First-principles data

Formula	System	Functional	Remark	Thermochemical threshold at 0 K [eV]
gas-phase dissociative ionization e⁻ + RhCp(CO) → Rh(CO) + Cp⁺ + 2 e⁻	-	ωB97M-V//ωB97X-D3(BJ)	not checked against measurements; unsure, as CCSD(T) disagrees; a ground state's spin is unsure	11.16
dissociative electron attachment to gas-phase CF2BrCF2Br giving CF2BrCFBr⁻ (a weakly bound complex of fragments) + F	parent molecule: 1,2-dibromotetrafluoroethane	B2GP-PLYP-D3(BJ)//ωB97X-D3(BJ)	not checked against measurements	1.89